Crystal	System	Theory	Remark	BE of occupied level 19 (levels counted from the highest, degeneracies grouped) [eV]	BE of occupied level 20 (levels counted from the highest, degeneracies grouped) [eV]	BE of occupied level 21 (levels counted from the highest, degeneracies grouped) [eV]	BE of occupied level 22 (levels counted from the highest, degeneracies grouped) [eV]	BE of occupied level 23 (levels counted from the highest, degeneracies grouped) [eV]
gaseous Si(OMe)3(dmp)	name: (3-dimethylaminopropyl)trimethoxysilane	G0W0@ωB97X-D3(BJ)//ωB97X-D3(BJ)	-	15.8	16.2	16.4	17.6	18.8
gaseous TaF4(OSiMe3)	name: tetrafluoro(trimethylsiloxo)tantalum	G0W0@ωB97X-D3(BJ)//ωB97X-D3(BJ)	not checked against measurements	22.7	23.6	30.8	35.9	36.6